[r2SCAN+rVV10] bare Pnma-NiSi(010) (shortest cell edge along b), Si atom (in SiH2; bonded to 2 H, and to 2 Si of the surface) of reacted SiH2I2 (split into SiH2 (on Ni and Si), I (on Ni) and I (on Si)), adsorbed at a surface density of 0.89 × 10¹⁴ per cm² (remark: the thin slab distorts; the surface is metastable, as it has a lower form; other products may be lower): shortest Si–H bond length = 1.49 Å, longest Si–H bond length = 1.58 Å, shortest bond length Si-Si (to the surface) = 2.38 Å, longest bond length Si-Si (to the surface) = 2.39 Å, vertical position with respect to the top non-H surface atom prior to adsorption = 1.6 Å
[r2SCAN+rVV10] pristine copper (111) substrate, Si atom (bonded to 4 H, and to 2 Cu of the surface) of intact adsorbed SiH4, adsorbed at a surface density of 1.14 × 10¹⁴ per cm²: shortest Si–H bond length = 1.49 Å, longest Si–H bond length = 1.68 Å, length of the Si-Cu bond to the substrate = 2.36 Å, vertical position with respect to the top non-H surface atom prior to adsorption = 2.1 Å
[r2SCAN+rVV10] clean C54 TiSi₂(001) surface, Si atom (in SiH2; bonded to 2 H, and to 2 Si and Ti of the surface) of reacted SiH2Cl2 (split into SiH2 (on Si and Ti) and 2 × Cl (on Ti)), adsorbed at a surface density of 0.64 × 10¹⁴ per cm² (remark: the thin slab distorts; the surface is metastable, as it has a lower form; other products may be lower): shortest Si–H bond length = 1.48 Å, longest Si–H bond length = 1.62 Å, Si–Si bond length to the surface = 2.31 Å, length of the Si-Ti bond to the substrate = 2.66 Å, vertical position with respect to the top non-H surface atom prior to adsorption = 1.8 Å